Calculated properties

Task: estimate the transition-state theory with Eckart tunneling on ωB97M-V//ωB97X-D3(BJ) result for the silylation channel of the gas-phase SiBr4 + SiH4 reaction leading to SiH3SiBr3 + HBr (remark: not checked against measurements).
Answer: log10 P_rxn (per collision, T = 100 °C, high-pressure limit) -39.0, log10 P_rxn (per collision, T = 200 °C, high-pressure limit) -31.4, log10 P_rxn (per collision, T = 300 °C, high-pressure limit) -26.5 and log10 P_rxn (per collision, T = 400 °C, high-pressure limit) -22.9

Task: estimate the transition-state theory with Eckart tunneling on ωB97M-V//ωB97X-D3(BJ) result for the gas-phase reaction SiCl3(CH2CH2CH3) + Si(NH2)3 → SiCl2(CH2CH2CH3) + SiCl(NH2)3 (second reactant: a molecular model of a K centre, which is a threefold Si with an unpaired electron; surface modeled: silicon nitride) (remark: not checked against measurements).
Answer: log10 P_rxn (per collision, T = 100 °C, high-pressure limit) -11.7, log10 P_rxn (per collision, T = 200 °C, high-pressure limit) -10.6, log10 P_rxn (per collision, T = 300 °C, high-pressure limit) -9.9 and log10 P_rxn (per collision, T = 400 °C, high-pressure limit) -9.3

Q: What does transition-state theory with Eckart tunneling on ωB97M-V//ωB97X-D3(BJ) give for the gas-phase protolysis Rh(CH2CHCH2)3 + N2H4 → Rh(CH2CHCH2)2(NH2NH) + CH3CHCH2 (remark: this method missed its lab check on rates)?
A: The log10 P_rxn (per collision, T = 100 °C, high-pressure limit) is -15.6, the log10 P_rxn (per collision, T = 200 °C, high-pressure limit) is -13.6, the log10 P_rxn (per collision, T = 300 °C, high-pressure limit) is -12.3 and the log10 P_rxn (per collision, T = 400 °C, high-pressure limit) is -11.3.

Q: What does transition-state theory on r2SCAN+rVV10 give for the reaction [C6H5N]H* + MoO2Cl2 → [C6H5N]MoOCl2(OH)* at a full inhibitor layer of aniline (bound by aniline → C6H6N* + ½ H2; 2.0 per nm²), less one molecule per cell, on clean (0001) facet of Co (1.47 nm² cell, gas at 10 Pa) (remark: not checked against measurements; a higher saddle may lie on the way; an upper limit; with estimated vibrations)?
A: The log10 γ (γ = reaction probability per collision) at 400 °C is 0.0.

Q: What does transition-state theory with Eckart tunneling on ωB97M-V//ωB97X-D3(BJ) give for the gas-phase reaction CoCp2 + Si(OH)4 → Co(OSi(OH)3)Cp + CpH (second reactant: a molecular model of a silanol, in a model with no Si-H; surface modeled: silica) (remark: not checked against measurements; needs a change of spin, so may be far slower)?
A: The log10 of the reaction probability per collision (100 °C, quartet path, high-pressure limit) is -11.7, the log10 of the reaction probability per collision (200 °C, quartet path, high-pressure limit) is -10.2, the log10 of the reaction probability per collision (300 °C, quartet path, high-pressure limit) is -9.2 and the log10 of the reaction probability per collision (400 °C, quartet path, high-pressure limit) is -8.6.

Task: estimate the transition-state theory with Eckart tunneling on ωB97M-V//ωB97X-D3(BJ) result for the gas-phase protolysis ScCp3 + HI → ScCp2I + CpH (remark: this method missed its lab check on rates).
Answer: log10 P_rxn (per collision, T = 100 °C, high-pressure limit) -6.4, log10 P_rxn (per collision, T = 200 °C, high-pressure limit) -5.9, log10 P_rxn (per collision, T = 300 °C, high-pressure limit) -5.5 and log10 P_rxn (per collision, T = 400 °C, high-pressure limit) -5.3

Q: What does transition-state theory on optB88-vdW//r2SCAN+rVV10 give for the reaction SiH(NMe2)3 → Si(NMe2)3* + H* (SiH(NMe2)3 = tris(dimethylamino)silane) on clean (0001) facet of Ru (1.01 nm² cell, gas at 10 Pa) (remark: r2SCAN+rVV10 missed its lab check on sticking probabilities; an upper limit; no saddle was found)?
A: The log10 γ (γ = reaction probability per collision) at 250 °C is 0.0.

Task: estimate the transition-state theory with Eckart tunneling on ωB97M-V//ωB97X-D3(BJ) result for gas-phase protolytic ligand exchange between TiI4 and (CH3)3CNH2 forming Ti((CH3)3CNH)I3 and HI (remark: this method missed its lab check on rates).
Answer: log10 P_rxn (per collision, T = 100 °C, high-pressure limit) -11.6, log10 P_rxn (per collision, T = 200 °C, high-pressure limit) -10.3, log10 P_rxn (per collision, T = 300 °C, high-pressure limit) -9.5 and log10 P_rxn (per collision, T = 400 °C, high-pressure limit) -8.9